Computed values

[r2SCAN] WMo3 in C2/m: compression modulus = 285 GPa
[r²SCAN+rVV10] BaAu2InS4 in I222: ħω_p = 2.09 eV, Fermi velocity v_F (rms) = 3.52 ×10⁵ m/s, figure of merit ρ_0λ = 43.0 ×10⁻¹⁶ Ω m², lowest free-carrier plasma energy = 1.91 eV, ħω_p (max) = 2.25 eV, ρλ along the most favorable axis = 39.7 ×10⁻¹⁶ Ω m²
[r2SCAN] intermetallic PdCu9Au2 in P4/mmm: ε_2^inter(0.5 eV) = 138, ε_2^inter(0.75 eV) = 81, ε_2^inter(1 eV) = 29, ε_2^inter(1.25 eV) = 14, ε_2^inter(1.5 eV) = 11, ε_2^inter(2 eV) = 11
[r²SCAN+rVV10] La2ScAs2 (lanthanum scandium arsenide) in P4/mbm: elastic tensor component C11 = 101 GPa, elastic tensor component C12 = 61.8 GPa, elastic tensor component C13 = 51.4 GPa, elastic tensor component C33 = 128 GPa, elastic tensor component C44 = 52.7 GPa, elastic tensor component C66 = 33.4 GPa
[r²SCAN+U] B2MnNi5O10 in Pmc21: site-resolved magnetic moment (Mn) = 3.27 Bohr magnetons
[r2SCAN] Y4Zn2GaAl in R-3m: ħω_p = 3.07 eV, Fermi velocity v_F (rms) = 3.76 ×10⁵ m/s, figure of merit ρ_0λ = 22.6 ×10⁻¹⁶ Ω m², lowest free-carrier plasma energy = 3.04 eV, ħω_p (max) = 3.08 eV, ρλ along the most favorable axis = 22.2 ×10⁻¹⁶ Ω m²
[r2SCAN] intermetallic CaMgAu6 in Pmm2: intensity reflection coefficient at 450 nm = 58 %, intensity reflection coefficient at 550 nm = 75 %, intensity reflection coefficient at 633 nm = 80 %, intensity reflection coefficient at 650 nm = 80 %
[r²SCAN+U] Suzuki phase Cl8MnNa6: mean-field estimate of the ordering temperature = 0.62 K, paramagnetic Curie–Weiss temperature = -1.9 K, magnon bandwidth = 0.13 meV, max. magnon speed = 0.11 km/s
[r²SCAN+rVV10 shifted to the HSE06 gap] CeCl3·7H2O in P-1: refractive index n_c at 589 nm = 1.52, refractive index at 589 nm for light polarized almost perpendicular to the bc plane = 1.53, RI at 589 nm (⊥ ac plane) = 1.55
[r2SCAN] intermetallic Ti6Zn5Ga in Cmmm: titanium 3d density of states at the Fermi energy per eV per titanium atom = 1.08, zinc 3d density of states at the Fermi energy per eV per zinc atom = 0.016, gallium 4s density of states at the Fermi energy per eV per gallium atom = 0.010, gallium 4p density of states at the Fermi energy per eV per gallium atom = 0.17
[r2SCAN] intermetallic VZn8 in I4/mmm: average QTAIM atomic volume of V = 12.3 Å3, average QTAIM atomic volume of Zn = 14.4 Å3
[r2SCAN] Sc3RhAl3Ge2 (scandium rhodium aluminum germanide) in P-62m: shear modulus = 82.8 GPa, Young modulus = 200 GPa, Poisson's coefficient ν = 0.21, theoretical density = 4.94 g/cm³, modulus of hydrostatic compression = 113 GPa, A^U = 0.16